Simulation summary

* 4H-SiC (space group P63mc), O on C's site next to Sc on Si's site, 4H polytype, charge 0, spin 1/2, on the hexagonal site of C and the quasi-cubic site of Si, about C1 symmetry: r2SCAN on HSE06 geometries total net spin on carbon atoms 0.20 electrons, total net spin on oxygen atoms 0.10 electrons, total net spin on scandium atoms 0.09 electrons, total net spin on silicon atoms 0.61 electrons
* diamond (C), defect pair of a substitutional Mg atom and a substitutional S atom, charge +1, spin 1/2, about C3v symmetry: DD-PBE0 on HSE06 geometries total net spin on carbon atoms 0.84 electrons, total net spin on magnesium atoms 0.06 electrons, total net spin on sulfur atoms 0.10 electrons
* HfO2 (space group Pca21), C on O's site next to Ti on Hf's site, charge +1, spin 1/2, on the O site with 3 Hf at a mean 2.10 Å, about C1 symmetry: PBEsol on HSE06 geometries (remark: this charge is never the stable one; the electron may be partly the host's own) total net spin on carbon atoms 0.54 electrons, total net spin on hafnium atoms 0.04 electrons, total net spin on oxygen atoms 0.24 electrons, total net spin on titanium atoms 0.17 electrons
* InP, defect pair of a C substitutional on P and a Cd substitutional on In, charge -1, spin 1/2, about C3v symmetry: HSE06 hybrid DFT total net spin on carbon atoms 0.70 electrons, total net spin on cadmium atoms 0.06 electrons, total net spin on indium atoms 0.01 electrons, total net spin on phosphorus atoms 0.24 electrons